Computed values

At the r2SCAN+rVV10 level, YPSe<sub>2</sub>S<sub>2</sub> in P-1 shows an average Bader volume of Y of 15.1 Å^3, an average Bader volume of P of 12.0 Å^3, an average Bader volume of Se of 32.0 Å^3 and an average Bader volume of S of 29.2 Å^3.
At the r2SCAN+rVV10 level, PdLa<sub>4</sub>Te<sub>3</sub> in P2/c shows an average Bader volume of La of 24.5 Å^3, an average Bader volume of Pd of 36.2 Å^3 and an average Bader volume of Te of 42.2 Å^3.
At the r2SCAN level, Ga<sub>2</sub>CaTeO<sub>6</sub> in C2/c shows an average Bader volume of Ca of 11.7 Å^3, an average Bader volume of Ga of 9.0 Å^3, an average Bader volume of Te of 16.0 Å^3 and an average Bader volume of O of 14.8 Å^3.
At the r2SCAN+U level, NiAgP<sub>4</sub>O<sub>12</sub> in C2/c shows an average Bader volume of Ag of 15.3 Å^3, an average Bader volume of Ni of 8.7 Å^3, an average Bader volume of P of 2.9 Å^3 and an average Bader volume of O of 15.4 Å^3.